Ir (iridium) [Fm-3m, No. 225], free-standing (111) nanofilm (thickness 4 nm), 18 atomic layers, 300 K, current along [1-21]
functional: RPBE on rescaled r²SCAN geometries
remark: not checked against measurements; a lower magnetic state may have been missed
ballistic conductance per unit width at E − EF = -0.2 eV: 86.4 G₀/nm
ballistic conductance per unit width at E − EF = -0.1 eV: 86.4 G₀/nm
ballistic conductance per unit width at E − EF = +0.1 eV: 84.8 G₀/nm
ballistic conductance per unit width at E − EF = +0.2 eV: 86.1 G₀/nm